Simulation summary

reaction Ru(dmbd)(CO)3* → Ru(dmbd)(CO)2* + CO* on Al-terminated RuAl(100) precovered with 22.3 Ru per nm², 1.61 nm² cell, dmbd: 2,3-dimethylbutadiene by harmonic transition-state theory on optB88-vdW//rev-vdW-DF2 (remark: the same calculation in rev-vdW-DF2 missed its lab check on clean surfaces' barriers; an adsorbed state may be short-lived; it may split as it lands; the search may have missed a lower arrangement of the layer; may be too fast, as any rise to the separated fragments isn't counted) -> log₁₀ of the forward rate constant kf (s⁻¹) at 200 °C 11.5, log₁₀ of the forward rate constant kf (s⁻¹) at 300 °C 11.8, log₁₀ of the forward rate constant kf (s⁻¹) at 400 °C 12.0
reaction Rh(cod)(Cp)* + O* → Rh(Cp)* + cyclo[CH(O)CH2CH2CHCHCH2CH2CH]* on Rh(211) precovered with 7.9 O per nm², 1.78 nm² cell, cod: 1,5-cyclooctadiene by harmonic transition-state theory on RPBE//rev-vdW-DF2 (remark: the surface itself rearranges; the layer rearranges into a higher form than its reference, and a lower one may exist; an adsorbate's ring lies on the surface, and has nearly left its metal; the barrier may be too high, as the path starts above the reactants' lowest state; the barrier may be too low, as DFT didn't follow the whole path; DFT didn't follow the whole path; may be too fast, as any rise to the separated fragments isn't counted) -> log10 of the forward rate constant in s⁻¹ at 200 °C, per site at unit coverages 13.0, log10 of the forward rate constant in s⁻¹ at 300 °C, per site at unit coverages 13.1, log10 of the forward rate constant in s⁻¹ at 400 °C, per site at unit coverages 13.1